DFT results

formula & symmetry & case & method & wave-like tunneling fraction of κL at 300 K from the HSE06 Boltzmann transport equation with one element's atomic mass altered [%] & four-phonon scattering fraction for heat-carrying phonons at 300 K (BTE, HSE06, one element's mass changed) [%] & κL-weighted median phonon MFP at 300 K (HSE06 BTE, one element's atomic mass modified) [nm] & HSE06 phonon BTE thermal conductivity in the a direction at 300 K with a modified mass for one atomic species [W/(m·K)] & b-axis lattice thermal conductivity κ_lat at 300 K with mass substitution on one element (HSE06, phonon BTE) [W/(m·K)] & c-axis κL at 300 K (HSE06, phonon BTE, one element's mass modified) [W/(m·K)] \\
\hline
AgZnGaS3 & Cm & temperature: 300, grain: 20, mass of: S, mass: 127.6 & Boltzmann equation in the hybrid HSE06, with S's mass set to 127.6 & 3.06 & 21.7 & 100.1 & 2.76 & 3.48 & 2.87 \\
Y2ZrO5 & Pnma & temperature: 300, mass of: Zr, mass: 178.5 & Boltzmann equation in the hybrid HSE06, with Zr's mass set to 178.5 & 9.47 & 3.9 & 36.6 & 5.76 & 7.59 & 6.75 \\
LiMgBN2 & I-4m2 & temperature: 300, mass of: Li, mass: 23.0 & Boltzmann equation in the hybrid HSE06, with Li's mass set to 23 & 0.79 & 12.1 & 68.6 & 26.55 & 26.55 & 19.26 \\
Li2CdGeTe4 & I-42m & temperature: 300, mass of: Li, mass: 20.0 & Boltzmann equation in the hybrid HSE06, with Li's mass set to 20 & 1.56 & 21.9 & 63.4 & 4.23 & 4.23 & 2.44 \\